DFT results

## In3GaN2As2 (space group Fmm2)
PBEsol results
ρ: 6.198 g/cc
mean nearest-neighbour distance: 2.198 Å
unit cell dimension a: 7.486 Å
b-axis lattice constant: 7.772 Å
c-axis lattice parameter: 10.90 Å
mean interatomic distance between gallium and its 2 nearest neighbouring atoms: 1.998 Å

## Li2SrPbN2 (space group Fmmm)
PBE results
ρ: 5.229 g/cc
mean nearest-neighbour distance: 2.170 Å
unit cell dimension a: 7.766 Å
b-axis lattice constant: 7.792 Å
c-axis lattice parameter: 14.14 Å
mean interatomic distance between strontium and its 4 nearest neighbouring atoms: 2.590 Å

## LiMg2Ga (space group Fm-3m)
PBE results
ρ: 2.775 g/cc
mean nearest-neighbour distance: 2.898 Å
mean interatomic distance between gallium and its 8 nearest neighbouring atoms: 2.898 Å

## Cs3RbH4 (space group Pm-3m)
PBEsol results
ρ: 3.417 g/cc
mean nearest-neighbour distance: 3.095 Å
unit cell dimension a: 6.191 Å
mean interatomic distance between rubidium and its 6 nearest neighbouring atoms: 3.095 Å
mean interatomic distance between cesium and its 6 nearest neighbouring atoms: 3.095 Å

## SnSi3 (space group P3m1)
PBE results
ρ: 3.517 g/cc
mean nearest-neighbour distance: 2.437 Å
unit cell dimension a: 4.054 Å
c-axis lattice parameter: 6.734 Å
mean interatomic distance between silicon and its 4 nearest neighbouring atoms: 2.477 Å
mean interatomic distance between tin and its 4 nearest neighbouring atoms: 2.567 Å

## NaLiSrGeS4 (space group I-4)
PBEsol results
ρ: 3.049 g/cc
mean nearest-neighbour distance: 2.416 Å
unit cell dimension a: 6.790 Å
c-axis lattice parameter: 7.523 Å
mean interatomic distance between lithium and its 4 nearest neighbouring atoms: 2.398 Å
mean interatomic distance between sodium and its 4 nearest neighbouring atoms: 2.697 Å

## lanthanum tantalate (space group P2/c)
PBEsol results
ρ: 7.835 g/cc
mean nearest-neighbour distance: 2.006 Å
unit cell dimension a: 5.299 Å
b-axis lattice constant: 5.668 Å
c-axis lattice parameter: 5.458 Å
interaxial angle β in the conventional cell: 97.06 °

## Sr4Ca4Sn3Ge (space group Pm)
PBEsol results
ρ: 3.962 g/cc
mean nearest-neighbour distance: 3.203 Å
unit cell dimension a: 8.247 Å
b-axis lattice constant: 5.081 Å
c-axis lattice parameter: 9.399 Å
interaxial angle β in the conventional cell: 90.67 °